Compound & Symmetry & Case & Functional & Remark & Principal ¹⁹³Ir hyperfine value (smallest in size) [MHz] & Principal ¹⁹³Ir hyperfine value (middle in size) [MHz] & Principal ¹⁹³Ir hyperfine value (largest in size) [MHz] \\
\hline
α-Al$_2$O$_3$ & R$\bar{3}$c, #167 & Ir$_\text{i}$, charge +2, spin 1/2, about Ci symmetry, nucleus: Ir with 6 O at 2.03 to 2.22 Å and 2 Al at 2.29 Å, part of the defect and with the most spin & HSE06 hybrid DFT & transition-metal guests' couplings missed their lab check; much of the isotropic part may be the PAW potential's error; the PAW potential made test molecules' isotropic parts too large; the orbital term is left out, and may be large; the isotropic part lacks core polarization; in a test radical the isotropic part was over 25% off the all-electron value & 12.1 & 15.7 & 68.0 \\